DFT results

Q: What does r2SCAN, from the Fermi surface give for rhombohedral Zr2CoAl3 in R-3m?
A: The mean plasma frequency is 2.55 eV.

Task: estimate the r2SCAN meta-GGA result for the (021) surface plane of monoclinic Be8Sn8SbAs12P3 in C2 (remark: may be polar).
Answer: surface energy 0.90 J/m²

Q: What does r2SCAN meta-GGA give for hexagonal MgNiIn in P63/mmc?
A: The density is 6.53 g/cm³, the energy above competing phases is 64 meV/atom, the cohesive energy is 3.08 eV/atom and the states at Fermi level is 0.37 per eV per atom.

Task: estimate the r2SCAN meta-GGA result for triclinic K3BiO4 in P-1.
Answer: calculated band gap 1.84 eV

Q: What does the study of doping limits (r2SCAN+rVV10, against HSE06's band edges) give for defect chalcopyrite cadmium aluminum selenide in I-4?
A: The n-type doping limit below the conduction-band bottom is 0.14 eV, the p-type doping limit above the valence-band top is 0.77 eV and the higher doping limit is 0.77 eV.

Task: estimate the r2SCAN+rVV10 result for the Va_V (q = 0) defect in orthorhombic Cs2VSe3 in Cmcm (V-rich growth conditions).
Answer: formation energy 4.14 eV

Q: What does GGA-PBEsol give for the (151) surface plane of orthorhombic NbMoB in Cmcm?
A: The surface energy is 3.35 J/m².

Q: What does r2SCAN meta-GGA give for cubic Fe3Sn in Pm-3m?
A: The shear modulus is 67 GPa and the Young's modulus is 174 GPa.

Task: estimate the r2SCAN meta-GGA result for orthorhombic ZnAlAsS in Pmn21.
Answer: formation energy -0.80 eV per atom

Task: estimate the r2SCAN meta-GGA result for monoclinic PtSi15C16 in Cm.
Answer: calculated band gap 0.30 eV

Task: estimate the r2SCAN meta-GGA result for orthorhombic Li2MgSnS4 in Pmn21.
Answer: net magnetic moment 0.00 μB per atom

Q: What does DD-r2SCANH with spin-orbit coupling give for monoclinic Mg2Si2As3P in C2?
A: The calculated band gap is 2.01 eV.

Q: What does r2SCAN meta-GGA give for cubic TiCoRuAl in F-43m?
A: The net magnetic moment is 0.00 μB per atom.

Task: estimate the r2SCAN+rVV10 result for tetragonal PbBiSe2F in P4/nmm.
Answer: net magnetic moment 0.00 μB per atom

Task: estimate the r2SCAN meta-GGA result for tetragonal BaAu2F8 in I-4.
Answer: shear modulus 8 GPa and Young's modulus 22 GPa

Q: What does r2SCAN meta-GGA give for the (100) surface of InCr4S8 in F-43m?
A: The adsorption energy of whole CH4 in r2SCAN is -0.07 eV.

Q: What does an optimally tuned hybrid (PBE-based) give for monoclinic LiCuCl4 in P21/c?
A: The tuned share of exact exchange at short range is 37.0 % and the spread of the Wannier function that it's tuned on is 1.26 Å².

Q: What does r2SCAN meta-GGA give for rhombohedral CaPt5As in R-3?
A: The net magnetic moment is 0.00 μB per atom.

Task: estimate the r2SCAN meta-GGA result for orthorhombic MnWN2 in Pbcm.
Answer: volume 10.2 Å³ per atom

Q: What does r2SCAN meta-GGA give for the (001) surface plane of monoclinic Ba7MgMn4Fe4O24 in Cm?
A: The surface energy is 0.83 J/m².

Q: What does r2SCAN meta-GGA give for the (211) surface plane of tetragonal Nb3Ga2 in P4/mbm (remark: on (211), next to Nb)?
A: The barrier to splitting adsorbed CH4 in r2SCAN is 0.62 eV, the barrier to splitting gaseous CH4 in r2SCAN is 0.335 eV and the transition-state energy for splitting CH4 in r2SCAN is 0.34 eV.

Q: What does r2SCAN meta-GGA give for monoclinic InNb16V15O80 in Cm?
A: The formation energy is -2.64 eV per atom.

Q: What does r2SCAN meta-GGA give for the H_i defect in rhombohedral NaMg4P3 in R-3m?
A: The change of the cell's net moment with one H atom added is 0.00 μB.

Q: What does r2SCAN+rVV10, against HSE06's band edges give for the P_Te defect in tetragonal ordered Mg0.5Cd0.5Te in P-4m2?
A: The defect's acceptor level, above the valence-band top is 0.47 eV and the defect's deepest level, from the nearer band edge is 0.47 eV.